Computed values

Q: What does r2SCAN+rVV10 give for Cs2KTe3 (Cmcm)?
A: The DOS at the Fermi level is 0.31 per eV per atom.

Q: What does DFT-r2SCAN give for orthorhombic Zn4Y3Ge4 (Immm, orthorhombic)?
A: The DOS at the Fermi level is 0.25 per eV per atom.

Task: estimate the DFT-r2SCAN result for rhombohedral InPd3Na2 (R-3m, rhombohedral).
Answer: DOS at the Fermi level 0.34 per eV per atom

Task: estimate the DFT-r2SCAN result for tetragonal Ga3AgY (I4mm, tetragonal).
Answer: DOS at the Fermi level 0.15 per eV per atom

Task: estimate the DFT-r2SCAN result for Pt3Zn2Ga (Cmmm).
Answer: DOS at the Fermi level 0.20 per eV per atom

Q: What does DFT-r2SCAN give for triclinic Ta9Te8 (P1, triclinic)?
A: The DOS at the Fermi level is 0.39 per eV per atom.

Task: estimate the DFT-r2SCAN result for triclinic ordered Ag2Ga0.5Al0.5 (P-1, triclinic).
Answer: DOS at the Fermi level 0.25 per eV per atom

Task: estimate the DFT-r2SCAN result for tetragonal Pd12Zr3Mg (P4/mmm, tetragonal).
Answer: DOS at the Fermi level 0.27 per eV per atom

Task: estimate the DFT-r2SCAN result for tetragonal Pd9Si2Sb (P4/mmm, tetragonal).
Answer: DOS at the Fermi level 0.31 per eV per atom

Task: estimate the DFT-r2SCAN result for monoclinic In2Ir2Sr (P21/m, monoclinic).
Answer: DOS at the Fermi level 0.49 per eV per atom

Task: estimate the DFT-r2SCAN result for monoclinic Ru2Ca2Ge2C (C2/m, monoclinic).
Answer: DOS at the Fermi level 0.34 per eV per atom

Q: What does DFT-r2SCAN give for cubic Al16Ru7Ti6 (Fm-3m, cubic)?
A: The DOS at the Fermi level is 0.57 per eV per atom.